First-principles data

Formula  Space group  Case  Method  Volume [Å³/atom]
La2NiZnS6  R-3  -  PBE  20.0
Sn4S3Se4Te  P3m1  -  rev-vdW-DF2  24.8
Mg3CdO4  Pm-3m  -1% biaxial strain in the (001) plane  PET-OMAD-S (machine-learned potential)  10.5
Ge3Si  P-4m2  -  PET-OMAD-S (machine-learned potential)  22.0